Simulation summary

| formula | case | functional | remark | E_TS − E_IS, with the adsorbed reactant as initial state [eV] |
|---|---|---|---|---|
| the reaction HCOOH* → HCO* + OH* on Mo(321) precovered with 6.3 Br per nm² | 1.11 nm² cell | RPBE//rev-vdW-DF2 | the reactant is unbound in this method, so this means little | 0.36 |
| reaction Ru(C6H6)(chd)* → Ru(cyclo[CCHCHCHCHCH])(chd)* + H* on Ru(10-15) precovered with 5.9 O per nm² | 1.69 nm² cell, chd: 1,3-cyclohexadiene | r²SCAN+rVV10//rev-vdW-DF2 | the same calculation in rev-vdW-DF2 missed its lab check on clean surfaces' barriers; the layer rearranges into a higher form than its reference, and a lower one may exist; an adsorbate's ring lies on the surface, and has nearly left its metal; the search may have missed a lower arrangement of the layer | 0.56 |